Relaxed structures from a DFT study of interstitial Be at the Sb core of the 30° Shockley partial in GaSb (F-43m)

They can include metastable forms and reference structures, such as a clean host or a free molecule. Learned potentials proposed many of the starting structures, and made any amorphous part.

The defect in the dipole's cell (BeGa288Sb288), relaxed in r2SCAN:
577
Lattice="23.1983 -21.2788 1.0439 21.9976 21.2788 -0.9209 0 0 17.3492" pbc="T T T"
Sb 13.517 10.171 -0.39
Ga 16.042 11.049 -0.251
Ga 31.081 11.079 -0.314
Sb 18.606 6.636 -0.2
Sb 26.135 6.626 -0.167
Ga 21.118 7.511 -0.165
Ga 28.629 7.51 -0.225
Sb 21.091 10.168 -0.178
Sb 28.598 10.164 -0.229
Ga 23.598 11.049 -0.173
Sb 16.07 13.714 -0.221
Ga 26.106 14.591 -0.169
Ga 18.672 3.98 -0.128
Ga 26.206 3.973 -0.109
Sb 23.602 13.708 -0.136
Ga 18.593 14.593 -0.145
Sb 18.657 17.25 -0.056
Sb 26.138 17.252 -0.09
Ga 16.368 0.447 0.046
Ga 23.834 0.432 0.048
Ga 21.179 18.149 -0.027
Sb 13.897 -0.478 0.122
Ga 9.566 -0.402 0.142
Ga 14.027 -3.129 0.289
Ga 29.067 -3.099 0.262
Sb 31.695 -7.509 0.432
Sb 34.228 -3.88 0.431
Ga 11.576 -6.71 0.479
Ga 34.212 -6.567 0.533
Sb 11.568 -4.066 0.472
Sb 9.076 -7.563 0.642
Ga 6.639 -3.134 0.767
Ga 36.774 -3.038 0.928
Sb 6.825 -0.44 0.867
Ga 4.295 0.502 0.972
Sb 44.581 -0.463 1.188
Ga 42.11 0.448 1.252
Sb 4.594 3.134 1.296
Ga 7.161 3.962 1.343
Sb 36.934 -0.392 1.406
Sb 7.193 6.629 1.47
Ga 37.318 4.055 1.621
Sb 37.356 6.694 1.656
Ga 9.724 7.49 1.684
Sb 12.351 3.056 1.834
Sb 34.832 3.221 1.823
Ga 32.363 7.569 1.795
Sb 32.343 10.21 1.824
Ga 12.259 11.093 1.751
Ga 14.866 3.977 1.949
Sb 14.812 6.636 1.863
Sb 29.89 6.638 1.934
Sb 17.314 10.176 1.932
Ga 27.343 11.036 1.95
Ga 29.95 3.981 2.002
Sb 22.376 6.623 2.013
Ga 17.332 7.517 1.954
Ga 24.878 7.503 2.003
Sb 24.844 10.157 1.993
Ga 19.831 11.054 1.987
Sb 19.846 13.713 2.026
Sb 27.33 13.688 1.987
Ga 22.358 14.599 2.044
Sb 32.521 -0.438 2.127
Sb 19.943 3.091 2.063
Sb 27.467 3.088 2.062
Ga 22.446 3.969 2.074
Sb 22.411 17.257 2.132
Ga 24.922 18.153 2.107
Sb 25.135 -0.456 2.206
Ga 20.079 0.44 2.224
Ga 27.626 0.434 2.164
Ga 22.767 -17.267 2.348
Sb 17.584 -0.447 2.258
Ga 12.74 0.464 2.309
Sb 20.263 -18.166 2.381
Sb 22.835 -14.612 2.429
Ga 25.345 -13.726 2.44
Ga 22.833 -6.642 2.436
Sb 22.773 -3.988 2.365
Ga 17.747 -3.098 2.384
Ga 25.276 -3.108 2.37
Ga 17.85 -13.707 2.491
Sb 17.855 -11.058 2.516
Sb 25.372 -11.069 2.471
Ga 20.354 -10.177 2.47
Ga 27.889 -10.193 2.519
Sb 20.332 -7.524 2.45
Sb 27.881 -7.533 2.491
Ga 15.31 -6.653 2.524
Sb 15.263 -3.999 2.467
Sb 30.355 -3.983 2.474
Ga 32.864 -3.056 2.527
Ga 12.841 -10.187 2.64
Ga 30.396 -6.644 2.573
Sb 10.335 -0.622 2.58
Sb 32.946 -11.106 2.683
Sb 12.817 -7.535 2.657
Sb 35.479 -7.505 2.737
Ga 10.321 -3.285 2.687
Ga 34.809 0.707 2.657
Ga 7.822 -6.714 2.836
Sb 7.823 -4.068 2.912
Ga 38.011 -6.656 2.981
Sb 38.065 -3.994 3.069
Ga 40.614 -3.13 3.166
Sb 3.127 -0.455 3.174
Ga 7.968 0.49 3.186
Ga 0.626 0.451 3.254
Sb 40.883 -0.475 3.401
Ga 38.418 0.392 3.505
Sb 8.405 3.101 3.564
Sb 38.54 3.083 3.73
Ga 36.109 7.573 3.836
Ga 10.992 3.879 3.936
Sb 10.991 6.571 3.896
Sb 13.518 10.178 3.95
Ga 33.627 4.174 3.983
Sb 33.591 6.782 3.977
Ga 13.513 7.498 4.005
Ga 31.094 11.055 4.021
Sb 18.602 6.63 4.14
Ga 28.637 7.516 4.109
Sb 28.6 10.167 4.108
Ga 16.041 11.059 4.089
Sb 16.062 13.727 4.121
Sb 16.156 3.089 4.159
Sb 31.211 3.092 4.153
Ga 18.669 3.975 4.212
Ga 26.207 3.968 4.226
Sb 26.143 6.623 4.168
Ga 21.114 7.508 4.174
Sb 21.088 10.164 4.158
Ga 23.595 11.046 4.165
Sb 23.6 13.704 4.203
Ga 18.587 14.597 4.198
Ga 26.103 14.589 4.175
Ga 31.279 0.409 4.305
Sb 23.716 3.085 4.252
Sb 26.142 17.248 4.257
Sb 18.644 17.256 4.294
Ga 21.165 18.154 4.316
Sb 21.385 -0.451 4.38
Sb 28.811 -0.458 4.386
Ga 16.332 0.446 4.433
Ga 23.875 0.433 4.363
Sb 24.007 -18.164 4.506
Ga 26.527 -17.267 4.524
Sb 19.017 -3.99 4.549
Ga 21.509 -3.102 4.521
Ga 19.022 -17.273 4.568
Sb 19.086 -14.615 4.64
Sb 26.602 -14.61 4.609
Ga 21.585 -13.726 4.605
Sb 21.603 -11.069 4.634
Ga 24.109 -10.185 4.635
Sb 24.093 -7.53 4.614
Ga 26.604 -6.655 4.643
Ga 19.076 -6.643 4.617
Sb 26.548 -4 4.562
Ga 14.016 -3.125 4.644
Ga 29.053 -3.103 4.604
Sb 13.841 -0.471 4.562
Ga 29.13 -13.741 4.674
Sb 29.162 -11.073 4.699
Ga 16.605 -10.179 4.693
Sb 16.581 -7.53 4.678
Sb 14.113 -11.068 4.777
Ga 31.685 -10.186 4.823
Sb 31.7 -7.508 4.767
Sb 34.246 -3.883 4.765
Ga 11.56 -6.677 4.856
Ga 34.22 -6.569 4.866
Sb 11.542 -4.017 4.897
Sb 9.076 -7.576 4.983
Ga 6.647 -3.147 5.133
Ga 36.815 -3.082 5.243
Ga 34.895 0.702 5.17
Sb 6.806 -0.482 5.342
Ga 4.343 0.465 5.381
Sb 44.542 -0.456 5.532
Ga 42.053 0.446 5.619
Sb 4.583 3.119 5.645
Sb 37.175 -0.463 5.688
Ga 7.124 4.002 5.724
Sb 7.186 6.658 5.82
Ga 37.344 4.062 5.91
Sb 37.365 6.699 5.978
Ga 9.724 7.5 6.027
Sb 34.875 3.2 6.071
Ga 12.257 11.099 6.089
Sb 12.321 3.021 6.191
Sb 14.8 6.616 6.204
Ga 32.355 7.575 6.181
Sb 32.341 10.212 6.186
Ga 14.849 3.949 6.292
Ga 29.941 3.983 6.301
Sb 22.381 6.624 6.347
Sb 29.883 6.638 6.273
Ga 17.322 7.504 6.292
Ga 24.882 7.502 6.336
Sb 17.309 10.166 6.267
Sb 24.843 10.155 6.329
Ga 19.827 11.044 6.324
Ga 27.342 11.031 6.29
Sb 27.327 13.681 6.331
Sb 32.746 -0.38 6.409
Sb 19.954 3.091 6.398
Sb 27.459 3.086 6.402
Ga 22.454 3.971 6.41
Sb 19.843 13.702 6.36
Ga 22.352 14.591 6.38
Ga 24.907 18.153 6.445
Ga 20.141 0.443 6.536
Ga 27.578 0.432 6.543
Sb 22.403 17.249 6.465
Sb 17.667 -0.457 6.562
Sb 25.101 -0.461 6.565
Sb 20.251 -18.166 6.722
Ga 22.759 -17.268 6.69
Sb 22.771 -3.991 6.703
Ga 17.766 -3.111 6.714
Ga 25.272 -3.113 6.709
Sb 22.831 -14.611 6.766
Ga 17.857 -13.706 6.821
Ga 25.343 -13.722 6.778
Sb 25.373 -11.064 6.807
Ga 20.356 -10.177 6.807
Sb 20.331 -7.525 6.788
Sb 27.891 -7.525 6.827
Ga 22.832 -6.645 6.775
Sb 15.286 -4.016 6.795
Sb 30.378 -3.961 6.805
Ga 32.892 -3.016 6.848
Ga 12.563 0.415 6.761
Sb 17.858 -11.057 6.851
Ga 27.892 -10.187 6.857
Ga 15.328 -6.669 6.855
Ga 30.409 -6.627 6.906
Sb 32.945 -11.1 7.022
Ga 12.855 -10.236 6.961
Sb 12.851 -7.6 6.962
Sb 35.473 -7.501 7.079
Ga 7.821 -6.727 7.178
Ga 10.304 -3.256 7.151
Ga 38.003 -6.65 7.331
Sb 7.817 -4.088 7.277
Sb 38.045 -3.986 7.435
Ga 40.588 -3.114 7.514
Sb 3.059 -0.455 7.509
Ga 0.597 0.459 7.58
Ga 7.933 0.482 7.571
Sb 10.288 -0.669 7.783
Sb 40.77 -0.449 7.781
Ga 38.282 0.486 7.933
Sb 8.39 3.096 7.906
Sb 38.509 3.147 8.08
Sb 10.987 6.58 8.237
Ga 36.116 7.549 8.174
Ga 10.978 3.894 8.277
Ga 33.641 4.005 8.294
Sb 33.627 6.662 8.301
Ga 13.511 7.5 8.342
Sb 13.518 10.178 8.285
Sb 28.595 10.155 8.447
Ga 16.043 11.052 8.424
Ga 31.077 11.068 8.364
Sb 16.175 3.086 8.492
Sb 31.176 3.117 8.48
Ga 18.679 3.982 8.544
Sb 18.609 6.636 8.475
Sb 26.134 6.623 8.508
Ga 21.119 7.511 8.509
Ga 28.628 7.503 8.45
Sb 21.088 10.166 8.497
Ga 23.595 11.045 8.502
Sb 16.068 13.716 8.454
Sb 23.593 13.702 8.542
Ga 18.59 14.593 8.529
Ga 26.093 14.587 8.512
Ga 31.403 0.474 8.552
Sb 23.716 3.083 8.592
Ga 26.207 3.971 8.565
Sb 26.119 17.243 8.595
Sb 18.65 17.251 8.618
Ga 21.168 18.152 8.649
Sb 21.368 -0.453 8.735
Sb 28.911 -0.45 8.686
Ga 16.464 0.448 8.723
Ga 23.85 0.431 8.718
Sb 24.003 -18.16 8.845
Sb 14.02 -0.489 8.813
Ga 19.018 -17.267 8.912
Ga 26.523 -17.258 8.862
Sb 26.598 -14.603 8.947
Ga 21.582 -13.724 8.944
Sb 19.019 -3.996 8.89
Sb 26.557 -3.992 8.898
Ga 21.509 -3.105 8.86
Ga 29.066 -3.1 8.936
Sb 19.08 -14.61 8.98
Ga 29.124 -13.732 9.028
Sb 21.604 -11.066 8.972
Sb 29.158 -11.067 9.044
Ga 16.601 -10.193 9.031
Ga 24.111 -10.183 8.973
Sb 16.58 -7.542 9.019
Sb 24.098 -7.526 8.951
Ga 26.611 -6.651 8.98
Ga 19.073 -6.649 8.958
Ga 14.042 -3.151 8.971
Sb 14.108 -11.087 9.121
Sb 31.694 -7.504 9.107
Sb 34.229 -3.877 9.105
Ga 31.683 -10.182 9.163
Ga 11.611 -6.831 9.168
Ga 34.212 -6.563 9.208
Sb 11.631 -4.218 9.184
Sb 9.079 -7.578 9.324
Ga 6.608 -3.13 9.466
Ga 36.775 -3.035 9.601
Sb 6.642 -0.457 9.67
Ga 4.206 0.483 9.728
Sb 44.558 -0.46 9.859
Ga 42.093 0.449 9.92
Sb 4.564 3.122 9.986
Sb 36.94 -0.389 10.077
Ga 7.125 3.98 10.076
Sb 7.183 6.642 10.166
Ga 37.318 4.055 10.297
Sb 37.356 6.694 10.334
Ga 9.719 7.497 10.369
Ga 12.257 11.096 10.426
Sb 12.366 3.042 10.503
Sb 34.832 3.22 10.498
Sb 14.815 6.634 10.535
Ga 32.363 7.559 10.47
Sb 32.346 10.197 10.498
Ga 14.873 3.974 10.62
Sb 29.889 6.631 10.609
Ga 17.333 7.517 10.628
Sb 17.313 10.175 10.607
Ga 27.345 11.038 10.624
Sb 10.358 -0.676 10.737
Sb 19.952 3.092 10.736
Sb 27.465 3.085 10.738
Ga 22.452 3.972 10.747
Ga 29.949 3.976 10.677
Sb 22.38 6.626 10.686
Ga 24.881 7.505 10.677
Sb 24.846 10.159 10.667
Ga 19.829 11.052 10.662
Sb 19.839 13.71 10.701
Sb 27.336 13.69 10.66
Ga 22.348 14.594 10.72
Sb 32.522 -0.437 10.803
Ga 27.625 0.431 10.841
Sb 22.393 17.251 10.808
Ga 24.895 18.154 10.784
Sb 17.656 -0.455 10.927
Sb 25.134 -0.457 10.886
Ga 12.741 0.433 10.924
Ga 20.13 0.444 10.897
Ga 22.759 -17.263 11.026
Sb 22.775 -3.989 11.042
Ga 25.277 -3.109 11.046
Sb 20.256 -18.165 11.057
Sb 22.831 -14.608 11.105
Ga 25.341 -13.722 11.119
Sb 25.369 -11.065 11.148
Ga 20.354 -10.178 11.145
Sb 20.333 -7.525 11.128
Ga 22.834 -6.643 11.112
Sb 15.294 -4.019 11.136
Sb 30.354 -3.982 11.149
Ga 17.771 -3.109 11.055
Ga 17.85 -13.71 11.167
Sb 17.856 -11.06 11.193
Ga 27.887 -10.194 11.204
Sb 27.88 -7.534 11.17
Ga 15.33 -6.672 11.196
Ga 30.395 -6.643 11.25
Ga 32.863 -3.055 11.202
Ga 12.861 -10.249 11.319
Sb 12.859 -7.616 11.335
Ga 10.347 -3.274 11.295
Ga 34.812 0.706 11.331
Sb 32.943 -11.101 11.36
Sb 35.477 -7.503 11.412
Ga 7.827 -6.701 11.511
Sb 7.842 -4.056 11.586
Ga 38.009 -6.655 11.655
Sb 38.062 -3.993 11.744
Ga 40.61 -3.128 11.842
Ga 8.071 0.42 11.771
Sb 3.007 -0.457 11.877
Ga 0.545 0.459 11.951
Sb 40.882 -0.474 12.08
Ga 38.418 0.392 12.183
Sb 8.44 3.048 12.226
Sb 38.537 3.084 12.408
Ga 36.112 7.566 12.524
Ga 11.007 3.879 12.598
Sb 10.998 6.569 12.567
Sb 13.519 10.18 12.622
Ga 33.628 4.172 12.659
Sb 33.592 6.78 12.653
Ga 13.517 7.501 12.675
Ga 31.095 11.049 12.692
Sb 16.167 3.092 12.829
Sb 31.211 3.091 12.83
Sb 18.607 6.634 12.812
Sb 26.143 6.623 12.843
Ga 21.118 7.511 12.847
Ga 28.636 7.514 12.783
Sb 21.091 10.167 12.832
Sb 28.6 10.164 12.781
Ga 16.042 11.061 12.763
Ga 23.598 11.05 12.839
Sb 16.06 13.727 12.796
Ga 26.107 14.598 12.842
Sb 23.715 3.085 12.928
Ga 18.675 3.98 12.883
Ga 26.206 3.968 12.901
Sb 23.604 13.708 12.875
Ga 18.585 14.596 12.874
Sb 26.15 17.258 12.918
Ga 23.877 0.434 13.048
Ga 31.279 0.409 12.983
Sb 18.638 17.254 12.971
Ga 21.157 18.153 12.994
Sb 13.903 -0.474 13.146
Sb 28.81 -0.457 13.064
Sb 21.389 -0.45 13.074
Ga 16.374 0.448 13.06
Sb 23.994 -18.16 13.186
Ga 19.018 -17.271 13.246
Ga 26.518 -17.259 13.205
Sb 19.022 -3.99 13.232
Sb 26.546 -3.998 13.24
Ga 21.513 -3.102 13.2
Sb 19.083 -14.614 13.318
Sb 26.595 -14.605 13.289
Ga 21.582 -13.724 13.283
Sb 21.6 -11.067 13.313
Ga 24.107 -10.184 13.313
Sb 24.091 -7.528 13.292
Ga 26.602 -6.652 13.321
Ga 19.078 -6.643 13.298
Ga 14.032 -3.129 13.292
Ga 29.053 -3.102 13.281
Ga 29.128 -13.75 13.376
Sb 29.162 -11.079 13.387
Ga 16.606 -10.181 13.373
Sb 16.585 -7.532 13.362
Sb 31.699 -7.508 13.443
Sb 34.246 -3.884 13.441
Sb 14.118 -11.078 13.475
Ga 31.684 -10.186 13.503
Ga 11.581 -6.724 13.488
Ga 34.219 -6.57 13.543
Sb 11.576 -4.078 13.481
Sb 9.083 -7.584 13.647
Ga 6.645 -3.1 13.789
Ga 34.897 0.7 13.846
Ga 36.814 -3.083 13.919
Sb 6.817 -0.433 14.004
Ga 4.338 0.456 13.998
Sb 44.509 -0.458 14.235
Ga 42.031 0.447 14.313
Sb 4.588 3.106 14.307
Sb 37.177 -0.464 14.366
Ga 7.159 3.923 14.409
Sb 7.2 6.602 14.501
Ga 37.344 4.061 14.592
Sb 34.874 3.198 14.748
Sb 37.365 6.698 14.666
Ga 9.726 7.483 14.701
Sb 12.353 3.039 14.848
Ga 12.256 11.092 14.764
Sb 14.811 6.63 14.873
Sb 29.883 6.641 14.948
Ga 32.356 7.579 14.856
Sb 17.314 10.173 14.941
Sb 32.342 10.216 14.86
Sb 10.188 -0.613 14.973
Ga 14.863 3.97 14.96
Ga 29.941 3.985 14.976
Sb 22.38 6.625 15.022
Ga 17.33 7.514 14.964
Ga 24.882 7.503 15.01
Sb 24.846 10.157 15.002
Ga 19.831 11.048 14.998
Ga 27.344 11.035 14.961
Sb 19.847 13.706 15.034
Sb 27.333 13.686 14.994
Sb 32.747 -0.38 15.084
Sb 19.95 3.093 15.073
Sb 27.459 3.088 15.078
Ga 22.451 3.971 15.086
Ga 22.357 14.594 15.052
Sb 22.41 17.25 15.136
Ga 24.917 18.151 15.108
Sb 25.099 -0.459 15.249
Sb 17.629 -0.449 15.245
Ga 20.114 0.443 15.221
Ga 27.577 0.434 15.222
Ga 12.622 0.418 15.295
Sb 20.245 -18.166 15.4
Ga 22.753 -17.265 15.366
Sb 22.828 -14.609 15.444
Sb 22.769 -3.989 15.384
Ga 17.758 -3.102 15.389
Ga 25.27 -3.11 15.388
Ga 17.856 -13.704 15.5
Ga 25.339 -13.719 15.457
Sb 17.856 -11.055 15.533
Sb 25.372 -11.062 15.484
Ga 20.354 -10.175 15.486
Ga 27.89 -10.184 15.536
Sb 20.329 -7.523 15.471
Sb 27.89 -7.522 15.503
Ga 15.32 -6.658 15.531
Ga 22.83 -6.643 15.454
Sb 15.276 -4.004 15.466
Sb 30.378 -3.961 15.481
Ga 32.892 -3.016 15.524
Ga 12.85 -10.21 15.649
Sb 12.835 -7.566 15.649
Ga 30.409 -6.627 15.582
Sb 32.945 -11.112 15.696
Ga 10.304 -3.209 15.664
Sb 35.472 -7.506 15.755
Ga 7.828 -6.723 15.838
Sb 7.827 -4.081 15.911
Ga 38.002 -6.652 16.007
Be 7.951 0.508 16.009
Sb 38.044 -3.988 16.112
Ga 40.587 -3.116 16.193
Sb 3.084 -0.457 16.154
Ga 0.615 0.457 16.259
Sb 40.764 -0.453 16.473
Ga 38.278 0.483 16.617
Sb 8.419 2.917 16.577
Sb 38.51 3.142 16.758
Ga 10.958 3.858 16.927
Sb 10.989 6.553 16.907
Ga 36.111 7.565 16.855
Ga 33.642 4.009 16.969
Sb 33.627 6.667 16.977
Ga 13.509 7.49 17.014
Ga 31.406 0.476 17.226
Sb 16.163 3.092 17.166
Sb 31.177 3.12 17.155
Sb 23.713 3.085 17.268
Sb 21.345 -0.45 17.418
Sb 28.914 -0.449 17.36
Sb 24.01 -18.161 17.514
Ga 26.531 -17.263 17.519
Ga 21.499 -3.102 17.538
Ga 19.017 -17.268 17.589
Sb 26.602 -14.607 17.618
Ga 21.582 -13.724 17.621
Sb 21.605 -11.067 17.649
Ga 24.111 -10.182 17.65
Sb 24.099 -7.526 17.627
Ga 19.064 -6.641 17.636
Sb 19.004 -3.987 17.57
Sb 26.557 -3.99 17.573
Sb 19.08 -14.61 17.657
Ga 29.132 -13.743 17.689
Sb 29.162 -11.076 17.713
Ga 16.595 -10.182 17.71
Sb 16.568 -7.529 17.699
Ga 26.61 -6.647 17.654
Sb 14.099 -11.064 17.807
Ga 31.685 -10.188 17.835
